DFT results

SnGa3Rh4Sr2 (P-4m2), neutral antisite Sn on the Ga sublattice (5-fold site), 30-site supercell, all Δμ = 0 relative to the elemental phases by r²SCAN -> formation enthalpy 0.13 eV
Ni4PtZr (F-43m), neutral missing Ni atom, 24-site supercell, all Δμ = 0 relative to the elemental phases by GGA-PBEsol -> formation enthalpy 1.62 eV
Ni5Mn2Ge (Pbam), neutral antisite Ni on the Ge sublattice, 32-site supercell, all Δμ = 0 relative to the elemental phases by GGA-PBEsol -> formation enthalpy 0.53 eV
CuNi (P63/mmc), neutral missing Cu atom, 36-atom cell, Cu-rich growth conditions by r2SCAN+rVV10 (remark: doubtful: it includes the strain energy of another functional's geometry) -> formation enthalpy 1.47 eV
Sn2CaK2S4 (C2/m), neutral missing S atom (5-fold site), 27-site supercell, all Δμ = 0 relative to the elemental phases by r²SCAN -> formation enthalpy 2.95 eV
GaAl3P2As2 (R3m), neutral P vacancy (next to 3 Al and 1 Ga), 32-atom cell, from the pure elements by PET-MAD-S 1.6 (machine-learned potential) -> formation enthalpy 4.31 eV
Cu2TiZrSi4 (P4mm), neutral missing Ti atom, 32-site supercell, all Δμ = 0 relative to the elemental phases by r2SCAN+SOC (remark: doubtful: it includes the strain energy of another functional's geometry) -> formation enthalpy 3.83 eV
Al3Ga2P3Sb2 (Imm2), neutral missing Sb atom, 30-site supercell, all Δμ = 0 relative to the elemental phases by MACE-MPA-0 (machine-learned potential) -> formation enthalpy 2.36 eV
CaPt3B (P-6m2), neutral Pt-on-B antisite, 30-atom cell, from the pure elements by r²SCAN -> formation enthalpy 2.22 eV
In2B2As3Sb (Cm), neutral antisite In on the Sb sublattice, 48-site supercell, all Δμ = 0 relative to the elemental phases by GGA-PBEsol -> formation enthalpy -0.73 eV
Pt2RhY (P4/mmm), neutral antisite Y on the Pt sublattice, 32-site supercell, all Δμ = 0 relative to the elemental phases by r²SCAN -> formation enthalpy 0.05 eV
Sc6Sb2As3Te (C2/m), neutral antisite Te on the As sublattice (site 1 of 2), 36-site supercell, all Δμ = 0 relative to the elemental phases by PET-OMat-S (machine-learned potential) -> formation enthalpy 0.58 eV
Pt3Cu2Al10 (C2/m), neutral Al interstitial, 45-atom cell, from the pure elements by GGA-PBEsol (remark: doubtful) -> formation enthalpy 0.01 eV
BiZr6Sb (Pm-3), neutral interstitial Bi, 32-site supercell, all Δμ = 0 relative to the elemental phases by r2SCAN+SOC (remark: doubtful: it includes the strain energy of another functional's geometry) -> formation enthalpy 2.80 eV
Sc5Si2Sb (Fmmm), neutral missing Sc atom (4-fold site), 32-site supercell, all Δμ = 0 relative to the elemental phases by MS-B86bl (remark: doubtful: it includes the strain energy of another functional's geometry) -> formation enthalpy 1.59 eV
BaHAt (P4/nmm), neutral interstitial Ba, 24-site supercell, all Δμ = 0 relative to the elemental phases by GGA-PBEsol (remark: doubtful) -> formation enthalpy 4.23 eV